| Compound | Space group | Functional | Result |
|---|---|---|---|
| Sn4AuNi3La2 | P-4m2, no. 115 | r2SCAN | worst-axis resistivity scaling figure of merit ρ_0 × λ 20.0 ×10⁻¹⁶ Ω m² |
| La2NiHfS5 | Cmc21 | r2SCAN | worst-axis resistivity scaling figure of merit ρ_0 × λ 824 ×10⁻¹⁶ Ω m² |
| Ru5Cr | Cm, no. 8 | r2SCAN | worst-axis resistivity scaling figure of merit ρ_0 × λ 12.0 ×10⁻¹⁶ Ω m² |
| LaZn7Al5 | Imm2 | r2SCAN | worst-axis resistivity scaling figure of merit ρ_0 × λ 15.4 ×10⁻¹⁶ Ω m² |
| Ir2Nb2Sr | I4/mmm, no. 139 | r2SCAN | worst-axis resistivity scaling figure of merit ρ_0 × λ 24.5 ×10⁻¹⁶ Ω m² |
| Sr3Pd6PtB2 | R-3m | r2SCAN | worst-axis resistivity scaling figure of merit ρ_0 × λ 49.4 ×10⁻¹⁶ Ω m² |
| AgY2Sr | P4mm, no. 99 | r2SCAN | worst-axis resistivity scaling figure of merit ρ_0 × λ 128 ×10⁻¹⁶ Ω m²; degree of spin polarization of the current -25 % |
| RhAlO2 | P6_3/mmc, no. 194 | r2SCAN | worst-axis resistivity scaling figure of merit ρ_0 × λ 79.3 ×10⁻¹⁶ Ω m²; degree of spin polarization of the current 10 % |
| CuPd3La2Si4 | P-4m2, no. 115 | r2SCAN | worst-axis resistivity scaling figure of merit ρ_0 × λ 22.7 ×10⁻¹⁶ Ω m² |
| AlIrNiY2 | Imm2, no. 44 | r2SCAN | worst-axis resistivity scaling figure of merit ρ_0 × λ 29.8 ×10⁻¹⁶ Ω m² |
| Nb3V5 | Cmmm | r2SCAN | worst-axis resistivity scaling figure of merit ρ_0 × λ 15.7 ×10⁻¹⁶ Ω m² |
| CrTa2Si6 | C222, no. 21 | r2SCAN | worst-axis resistivity scaling figure of merit ρ_0 × λ 71.1 ×10⁻¹⁶ Ω m² |